DFT results

Si2C (I-4m2) / DFT (LDA) / density of states within about 0.2 eV of the Fermi level: 0.164 states/eV per atom
Sr2IrCu3Ga4 (P-4m2, tetragonal), neutral Xe_i, pure-element reservoirs, 30-atom supercell / hybrid DFT (HSE06) (remark: doubtful: it includes the strain energy of another functional's geometry) / defect formation energy: 5.76 eV
Ca3Bi2Sb (P63/mcm, hexagonal) / r2SCAN+SOC / calculated band gap: 0.00 eV
YSc2Te4 (001) (C2/m, monoclinic), thickness t = 6.4 Å / hybrid DFT (HSE06) / density of states within about 0.2 eV of the Fermi level: 0.397 states/eV per atom
Hf3CoSi3 (C2/m, monoclinic) / hybrid DFT (HSE06) (remark: doubtful: the average over energy may be far from the value at the Fermi level itself, and can even change the other way) / density of states within about 0.4 eV of the Fermi level: 0.356 states/eV per atom
sodium yttrium oxide (NaYO2) (C2/c, monoclinic), neutral v_Na (site 2 of 2), 32 atoms per supercell / DD-RSH-CAM / calculated widest gap near the Fermi level: 4.802 eV / net spin moment of the cell: 1 μB / largest spin moment on one atom: 0.512 μB
TaMn2Ga (Fm-3m), Nb substituting for Ta, 1 in 8 / PBEsol+DMFT / largest lasting moment of a d shell in the paramagnet: 1.402 μB / largest instantaneous moment of a d shell: 2.402 μB
Pd2NiTe6 (P-31m, trigonal), neutral v_Pd, 27 atoms per supercell / PBEsol+DMFT / largest lasting moment of a d shell in the paramagnet: 0.087 μB / largest instantaneous moment of a d shell: 1.019 μB